Computed values

Task: estimate the HSE06 hybrid DFT result for TiNbZr4Zn6 in I4/mmm.
Answer: E_f -0.20 eV/atom

Task: estimate the GGA-PBEsol result for tetragonal Mg4LaAg in P4/mmm.
Answer: E_f -0.12 eV/atom

Task: estimate the RPA@PBEsol result for FeCo2Zn in Fm-3m (remark: doubtful: it includes the strain energy of another functional's geometry).
Answer: E_f -0.07 eV/atom

Q: What does HSE06 hybrid DFT give for orthorhombic Zr2CN in Pmma (remark: doubtful: it includes the strain energy of another functional's geometry)?
A: The E_f is -1.30 eV/atom.

Task: estimate the GGA-PBEsol result for CaTiIr2 in P4/mmm.
Answer: E_f -0.59 eV/atom

Q: What does GGA-PBEsol give for tetragonal ZrNb2Si2 in P4/mbm?
A: The E_f is -0.81 eV/atom.

Q: What does r2SCAN meta-GGA give for orthorhombic TaRuNiCu in Pmmm?
A: The E_f is -0.22 eV/atom.

Task: estimate the rMS-RPBEl result for monoclinic YAgSSe in P21.
Answer: E_f -1.26 eV/atom

Q: What does PBEsol+D3(BJ) give for tetragonal BaAgAl in P4/nmm (remark: doubtful: it includes the strain energy of another functional's geometry)?
A: The E_f is -0.14 eV/atom.

Task: estimate the r2SCAN+rVV10 result for tetragonal Ca2La2Ru in P4/mmm.
Answer: E_f -0.11 eV/atom

Q: What does GGA-PBEsol give for Mg5SSe4 in I4/mmm?
A: The E_f is -1.30 eV/atom.

Task: estimate the MACE-MPA-0 (machine-learned potential) result for K2PbS2O8 in R-3m.
Answer: E_f -1.86 eV/atom

Task: estimate the r2SCAN meta-GGA result for FePtCu2 in P4mm.
Answer: E_f -0.08 eV/atom

Q: What does r2SCAN+rVV10+SOC give for tetragonal Hf2Ga in I4/mcm?
A: The E_f is -0.48 eV/atom.

Task: estimate the PET-MAD-S 1.6 (machine-learned potential) result for rhombohedral Al7P2N3Sb2 in R3m.
Answer: E_f -0.53 eV/atom

Task: estimate the BEEF-vdW result for monoclinic BaAu2Sn2 in P21/m.
Answer: E_f -0.57 eV/atom

Q: What does GGA-PBEsol give for rhombohedral Cd3Hg2S3Se2 in R3m?
A: The E_f is -0.43 eV/atom.

Task: estimate the PET-OMat-S (machine-learned potential) result for monoclinic PbMgZn2Se2Te2 in Cm.
Answer: E_f -0.60 eV/atom

Q: What does GGA-PBEsol give for tetragonal TaRhNiMn in I-4m2 (remark: not the ground state)?
A: The E_f is -0.28 eV/atom.

Q: What does TM give for kesterite-type Cu2ZnGeSe4 (remark: doubtful: it includes the strain energy of another functional's geometry)?
A: The E_f is -0.27 eV/atom.

Q: What does BLYP give for cubic SnZn3Te4 in P-43m?
A: The E_f is -0.39 eV/atom.

Task: estimate the PET-MAD-S 1.6 (machine-learned potential) result for In3Ga3Sb2AsP3 in Cm.
Answer: E_f -0.30 eV/atom

Task: estimate the r2SCAN meta-GGA result for orthorhombic K2ZrO3 in Cmmm.
Answer: E_f -2.55 eV/atom

Task: estimate the PET-OMat-S (machine-learned potential) result for Zr2Nb2SnGe in Cmcm.
Answer: E_f -0.52 eV/atom

Q: What does optB88-vdW give for monoclinic ScGe2SbS5 in Cm?
A: The E_f is -0.88 eV/atom.

Task: estimate the BEEF-vdW result for TaNb7Mo4 in I4/mmm.
Answer: E_f -0.09 eV/atom

Q: What does HSE06 hybrid DFT give for CdZnTe2 in P-4m2?
A: The E_f is -0.60 eV/atom.

Task: estimate the SevenNet-0 (machine-learned potential) result for monoclinic Li2BiSbTe4 in P2/m.
Answer: E_f -0.52 eV/atom

Q: What does r2SCAN+SOC give for monoclinic Rb2HfCl2I4 in C2/m?
A: The E_f is -1.77 eV/atom.

Q: What does DFT-LDA give for tetragonal K2AlTlTe4 in I-42m?
A: The E_f is -0.69 eV/atom.

Q: What does GGA-PBEsol give for rhombohedral SrBaSeTe in R3m?
A: The E_f is -1.89 eV/atom.

Q: What does HSE06 hybrid DFT give for tetragonal Zn3Al in I4/mmm?
A: The E_f is 0.05 eV/atom.